DFT results

C [Fd-3m], B on C's site next to N on C's site, charge -1, spin 1/2, about Cs symmetry, nucleus: C with 4 C at 1.48 to 1.55 Å, 1.48 Å from the atom with the most spin; PBEsol on HSE06 geometries; A_iso(¹³C) -10.7 MHz; anisotropic ¹³C HFC A_aniso (A∥ = A_iso + 2A_aniso) 0.96 MHz; local spin population from Voronoi analysis 0.004 electrons
4H-carborundum [#186], nearest-neighbor Cl(C)–Al(Si) pair, 4H polytype, charge -1, spin 1/2, on the hexagonal site of C and the quasi-cubic site of Si, about C1 symmetry, nucleus: C with 4 Si at 1.84 to 1.90 Å, 1.84 Å from the atom with the most spin; PBEsol on HSE06 geometries; A_iso(¹³C) 34.4 MHz; anisotropic ¹³C HFC A_aniso (A∥ = A_iso + 2A_aniso) 1.63 MHz; local spin population from Voronoi analysis 0.031 electrons
sapphire (aluminium oxide), nearest-neighbor Cl(O)–C(Al) pair, charge +1, spin 1/2, about C1 symmetry, nucleus: C with 3 O at 1.35 to 1.41 Å, part of the defect and with the most spin; HSE06; A_iso(¹³C) 607 MHz; anisotropic ¹³C HFC A_aniso (A∥ = A_iso + 2A_aniso) 78.2 MHz; local spin population from Voronoi analysis 0.689 electrons; Ns↑ − Ns↓ in the atom's PAW sphere 0.091 electrons; spin-up minus spin-down p occupation in the atom's PAW sphere 0.395 electrons